At the rev-vdW-DF2//r²SCAN+rVV10 level, the reaction 2 PC4H10O3* → PC4H10O2* + PC4H9O3* + HO* at a full inhibitor layer of butylphosphonic acid (bound by BuPO3H2 → PC4H10O3* + ½ H2; 5.6 per nm²) on bare TiN(100) slab (in-plane cell area 1.78 nm²) (remark: r2SCAN+rVV10 missed its lab check on layers' densities and losses; other bonds change too; the products may lie far above their lowest places) shows a reaction energy before product desorption of 2.56 eV.
At the transition-state theory on r²SCAN+rVV10 level, the reaction O-H* + NiCp2 → O-Ni(C5H5)* + CpH (NiCp2 = bis(cyclopentadienyl)nickel) on a-SiO<sub>2</sub> with a surface OH coverage of 4.1 per nm² (1.45 nm² supercell, gas pressure 10 Pa) (remark: not checked against measurements; one patch of a glass that a learned potential made; the reference surface relaxed to a lower form; the slab has a lower form) shows a −k<sub>B</sub> d ln k<sub>des</sub>/d(1/T) of the gaseous product at 250 °C of 0.69 eV, a log10 of the prefactor of desorption of the gaseous product in s⁻¹ at 250 °C of 16.7 and a log10(k<sub>des</sub>/s⁻¹) of the gaseous product at 250 °C of 10.0.
According to transition-state theory on r²SCAN+rVV10, the reaction O-H* + MoCl5 → O-MoCl4* + HCl at a full inhibitor layer of (dimethylamino)trimethylsilane (bound by SiMe3(NMe2) + H* → SiC3H9* + C2H7N; 2.3 per nm²) on rutile SnO<sub>2</sub>(110) with 4.7 nm⁻² terminal OH and 4.7 nm⁻² bridging OH (1.29 nm² supercell, gas pressure 10 Pa) (remark: not checked against measurements; a higher saddle may lie on the way; from a constrained structure, not a true saddle; sensitive to the slab's thickness; with estimated vibrations) has a log10(r<sub>net</sub> / s⁻¹) per site at 250 °C, competing reactions neglected of -14.7, a log10(r<sub>net</sub> / s⁻¹) per site at 400 °C, competing reactions neglected of -11.6 and a log10(r<sub>net</sub> / s⁻¹) per site at 550 °C, competing reactions neglected of -9.5.
At the optB88-vdW//r²SCAN+rVV10 level, the reaction SiMe2(NMe2)2 → C6H17N2Si* + H* (by C-H scission, with the H going to the surface's N; SiMe2(NMe2)2 = bis(dimethylamino)dimethylsilane) on distorted cubic TaN(100), bare (in-plane cell area 1.54 nm²) (remark: r2SCAN+rVV10 missed its lab check on barriers; a structure isn't fully relaxed; its electronic state is in doubt; the ideal slab's distortion is peculiar to this cell) shows an activation energy E<sub>a</sub> referenced to the adsorbed state of 0.93 eV and a ΔE<sub>TS</sub> (vs. separated reactants) of -1.30 eV.
According to rev-vdW-DF2//r²SCAN+rVV10, the reaction Ru(acac)3 → C15H20O6Ru* + H* (by C-H scission; Ru(acac)3 = tris(acetylacetonato)ruthenium) on clean TiSi<sub>2</sub>(001) with the C54 structure (in-plane cell area 1.57 nm²) (remark: r2SCAN+rVV10 missed its lab check on barriers; crowded by its periodic images; other bonds change too; the adsorbed molecule has a nearly broken bond; the slab has a lower form) has an activation energy E<sub>a</sub> referenced to the adsorbed state of 1.04 eV.
According to HSE06-D3(BJ)//r²SCAN+rVV10, the reaction O-H* + MoF6 → O-MoF5* + HF (with that O pulled off the surface in the product's settled form) on a-InGaZnO<sub>4</sub> with a surface OH coverage of 6.9 per nm² (in-plane cell area 1.16 nm²) (remark: not checked against measurements; one patch of a glass that a learned potential made; the slab has a lower form) has a ΔE<sub>r</sub> for non-interacting reactants going to non-interacting products, with the surface annealed of -1.24 eV.
At the transition-state theory on HSE06-D3(BJ)//r²SCAN+rVV10 level, HfCl4 adsorbed on a full inhibitor layer of (dimethylamino)trimethylsilane (bound by SiMe3(NMe2) + H* → SiC3H9* + C2H7N; 3.4 per nm²), less one molecule per cell, on 2×1 reconstruction of Si(100) with one OH and one H coadsorbed on each dimer and OH at the same end of every dimer in a row (in-plane cell area 1.18 nm²) (remark: not checked against measurements; with estimated vibrations) shows a k<sub>B</sub> T² d ln k<sub>des</sub>/dT for molecular desorption at 250 °C of 1.13 eV, a log10 of the rate constant for non-dissociative desorption in s⁻¹ at 150 °C of 4.7, a log10 of the rate constant for non-dissociative desorption in s⁻¹ at 250 °C of 7.3 and a log10 of the rate constant for non-dissociative desorption in s⁻¹ at 350 °C of 9.0.
According to ωB97M-V//r²SCAN+rVV10, the reaction [C6H6N]* + Ru(EtCp)2 → EtCp* + [C6H6N]Ru(EtCp) (Ru(EtCp)2 = bis(ethylcyclopentadienyl)ruthenium) at a full inhibitor layer of aniline (bound by aniline + OH* → C6H6N* + H2O; 3.3 per nm²) on (0001)-oriented hexagonal La<sub>2</sub>O<sub>3</sub> with a hydroxyl-terminated surface carrying 10.0 OH sites per nm² (in-plane cell area 1.20 nm²) (remark: not checked against measurements; from a constrained structure, not a true saddle; the slab has a lower form; the surface has many forms, and lower ones may exist) has a ΔE<sub>TS</sub> (vs. separated reactants) of 4.92 eV and an activation energy E<sub>a</sub> referenced to the adsorbed state of 5.84 eV.
At the HSE06-D3(BJ)//r²SCAN+rVV10 level, the reaction Ru(tmm)(CO)3 → Ru(tmm)(CO)2* + CO (Ru(tmm)(CO)3 = tricarbonyl(trimethylenemethane)ruthenium) at a full inhibitor layer of aniline (bound by aniline + OH* → C6H6N* + H2O; 3.6 per nm²), less one molecule per cell, on wurtzite CoO(0001) with 5.7 bridging OH per nm² (a model of cobalt's native oxide) (1.40 nm² cell) (remark: not checked against measurements; other bonds change too) shows a ΔE, separated reactants → adsorbed products of 0.94 eV and a reaction energy between isolated reactants and isolated products of 0.57 eV.
At the r²SCAN+rVV10 level, the reaction Ru(EtCp)2 → C14H17Ru* + H* (by C-H scission; Ru(EtCp)2 = bis(ethylcyclopentadienyl)ruthenium) at a full inhibitor layer of ethanol (bound by EtOH + OH* → C2H5O* + H2O; 3.4 per nm²), less one molecule per cell, on model native oxide of Mo: a-MoO<sub>3</sub>, 4.1 OH nm⁻² (in-plane cell area 1.46 nm²) (remark: not checked against measurements; from a constrained structure, not a true saddle; its electronic state is in doubt; one patch of a glass that a learned potential made; the adsorbed precursor is ionized, so this holds only at about one per cell) shows an activation energy E<sub>a</sub> referenced to the adsorbed state of 1.35 eV.
According to transition-state theory on optB88-vdW//r²SCAN+rVV10, tetrakis(dimethylamido)hafnium adsorbed on bare TiC(100) slab (in-plane cell area 1.21 nm²) (remark: not checked against measurements) has a k<sub>B</sub> T² d ln k<sub>des</sub>/dT for molecular desorption at 250 °C of 2.42 eV, a log10 of the rate constant for non-dissociative desorption in s⁻¹ at 150 °C of -5.1, a log10 of the rate constant for non-dissociative desorption in s⁻¹ at 250 °C of 0.4, a log10 of the rate constant for non-dissociative desorption in s⁻¹ at 350 °C of 4.2 and a log10 of the rate constant for non-dissociative desorption in s⁻¹ at 450 °C of 6.8.
At the transition-state theory on rev-vdW-DF2//r²SCAN+rVV10 level, the reaction [C8H20NSi]* + Hf(NMe2)4 → NMe2* + [C8H20NSi]Hf(NMe2)3* (Hf(NMe2)4 = tetrakis(dimethylamido)hafnium) at a full inhibitor layer of butyl(dimethylamino)dimethylsilane (bound by SiMe2(nBu)(NMe2) → SiC8H20N* + ½ H2; 1.9 per nm²), less one molecule per cell, on bare Ru(0001) slab (1.57 nm² supercell, gas pressure 10 Pa) (remark: not checked against measurements; from a constrained structure, not a true saddle; the product can fall back, so it assumes a further step that takes 1 s; with estimated vibrations) shows a log10(r<sub>net</sub> / s⁻¹) per site at 150 °C, competing reactions neglected of -17.6, a log10(r<sub>net</sub> / s⁻¹) per site at 250 °C, competing reactions neglected of -15.9 and a log10(r<sub>net</sub> / s⁻¹) per site at 350 °C, competing reactions neglected of -16.6.